First-principles data

1. rock-salt CaO [Fm-3m]: GGA-PBEsol formation energy -3.09 eV/atom; vs observed: formation enthalpy = -634.9 kJ/mol, or -3.29 eV/atom (cubic, 298 K)
2. Mn2LiNaSe4 [Pm, monoclinic]: GGA-PBE formation energy -0.57 eV/atom
3. beta-Sn [I41/amd], +2% biaxial strain in the (001) plane: PET-OMat-S (machine-learned potential) energy relative to the unstrained cell 7.686 meV/atom, mean in-plane stress, positive in tension 2.057 GPa
4. Pt5PdGe2Si [Amm2], at 3 GPa: GGA-PBEsol density of states within about 0.2 eV of the Fermi level 0.216 states/eV per atom